First-principles data

## single C atom adsorbed on Ru(0001)
transition-state theory on RPBE with r2SCAN+rVV10's prefactor results
remark: the same calculation in r2SCAN+rVV10 missed its lab check on barriers
hop frequency per pathway in the easiest direction at 25 °C: 3.0 s⁻¹
hop frequency per pathway in the easiest direction at 100 °C: 1000 s⁻¹
hop frequency per pathway in the easiest direction at 250 °C: 770000 s⁻¹
hop frequency per pathway in the easiest direction at 400 °C: 3e+07 s⁻¹

## clean molybdenum (110) surface, full inhibitor layer of CF3C2H4SH (bound by CF3C2H4SH → C3H4SF3* + ½ H2), 5.9 molecules per nm² in a 1.54 nm² surface cell
r2SCAN+rVV10 results
remark: its electronic state is in doubt
average length of the S–Mo bonds anchoring the molecules to the surface: 2.48 Å
mean Bader charge of the largest adsorbed fragment of a molecule: -0.63 e
Δμ_z of the cell relative to the uninhibited surface, with z along the outward normal and positive meaning positive end outward: -0.23 e Å

## amorphous Si2N2O (1.7 NH2/nm², 3.4 OH/nm², 3.4 NH/nm²), Si2H6 adsorbed, lateral cell area 1.18 nm², under 10 Pa of gas
transition-state theory on optB88-vdW//r2SCAN+rVV10 results
remark: not checked against measurements; one patch of a glass that a learned potential made; the slab has a lower form
log10 of the equilibrium site occupancy (fraction of sites) by the intact molecule at 250 °C, neglecting reactions: -6.8

## diamond cubic elemental silicon, copper substitutional (Cu_Si), charge +1, spin 1, about C3v symmetry, nucleus: Si with 4 Si at 2.36 Å, 7.7 Å from the atom with the most spin, mean of 6 alike
DD-PBE0 on HSE06 geometries results
remark: the ground state is unsure; the isotropic part lacks core polarization
isotropic part of the ²⁹Si hyperfine tensor: -1.82 MHz
anisotropic part b of the silicon-29 hyperfine interaction (where A∥ = a + 2b): -1.01 MHz

## gaseous TeMe2, name: dimethyltellurium
ωB97M-V without VV10//ωB97X-D3(BJ) results
molecular dipole moment: 1.27 D

## alpha-quartz silicon(IV) oxide (P3221), platinum at an interstitial site (Pt_i), charge +1, spin 1/2, about C2 symmetry, nucleus: Si with 4 O at 1.59 to 1.68 Å, 2.92 Å from the atom with the most spin, mean of 2 alike
hybrid DFT (HSE06) results
remark: the isotropic part lacks core polarization
isotropic part of the ²⁹Si hyperfine tensor: 1.25 MHz
anisotropic part b of the silicon-29 hyperfine interaction (where A∥ = a + 2b): -0.46 MHz

## wurtzite AlN co-doped with Mg (8.33% of cation sites) and Hf (8.33% of cation sites), (0001) film, 0% epitaxial strain, one Al40Mg4Hf4N48 SQS supercell
r2SCAN+rVV10 results
remark: not checked against measurements
a lattice parameter: 3.171 Å
c-axis length: 4.999 Å

## hydroxylated monoclinic HfO2(-111) slab carrying 2.3 bridging and 2.3 terminal OH groups per square nanometer, band of the symmetric C-H stretch of CH3 bonded to O (3 modes per cell) at the reacting site after the step O-H* + Hf(OMe)4 → O-Hf(OMe)3* + MeOH, cell area 1.3 nm²
r2SCAN+rVV10 results
remark: the product may have lower forms
⟨d⟩ of the stretching bonds: 1.095 Å
longitudinal Cartesian force constant between the bonded atoms: 29.3 eV/Å²

## B20 CoSi(001) / 7 atomic planes of Ti-terminated rock-salt TiN(111) / B20 CoSi(001) junction, bottom-to-top order, 5:12:5 commensurate interface supercell (surface cells per layer), max. strain 2.4%, layer-to-layer twist of close-packed rows 7°, then 7°
DFT (r2SCAN) results
remark: an idealized interface
interlayer separation d (lower CoSi/TiN): 2.41 Å
minimum Si-N distance at the interface between the lower CoSi and the TiN: 3.28 Å
minimum Si-Ti distance at the interface between the lower CoSi and the TiN: 2.39 Å
minimum Co-N distance at the interface between the lower CoSi and the TiN: 3.17 Å
minimum Co-Ti distance at the interface between the lower CoSi and the TiN: 2.31 Å

## am-InGaZnO4, O atom (bonded to 2 In and 1 Ga; 3.92 Å from the defect) at an O vacancy holding two H (charge 0; as two H on metals; the missing O was bonded to 3 In and 1 Zn; nearest metals In at 1.8 Å, Zn at 2.0 Å, In at 2.2 Å, In at 2.6 Å and Ga at 3.5 Å)
DFT (r2SCAN) results
remark: such values missed their lab check; a learned potential made the glass; includes a lasting rearrangement of the glass
¹⁷O quadrupole coupling C_Q (eQV_zz/h): 5.77 MHz
electric field gradient asymmetry parameter: 0.42

## amorphous Si3N4 with surface densities of 4.3 NH2 and 4.3 NH per nm², reaction N-H* + Ru(EtCp)2 → N-Ru(EtCp)* + EtCpH (Ru(EtCp)2 = bis(ethylcyclopentadienyl)ruthenium) at a full inhibitor layer of dichlorodimethylsilane (bound by SiMe2Cl2 + H* → SiC2H6Cl* + HCl; 2.6 per nm²), less one molecule per cell,, lateral cell area 1.16 nm², under 10 Pa of gas
transition-state theory on optB88-vdW//r2SCAN+rVV10 results
remark: not checked against measurements; its edge-sharing tetrahedra may be unusually reactive; one patch of a glass that a learned potential made; the slab has a lower form; with estimated vibrations
log10 of the site-normalized net reaction rate in s⁻¹ at 150 °C, with competing channels neglected: -19.0
log10 of the site-normalized net reaction rate in s⁻¹ at 250 °C, with competing channels neglected: -15.7
log10 of the site-normalized net reaction rate in s⁻¹ at 350 °C, with competing channels neglected: -13.4

## gaseous [V(nPr)4]2
PBE0-D3(BJ) results
remark: a ground state's spin is unsure
ΔE_ST (E_T − E_S): 0.0 kJ mol⁻¹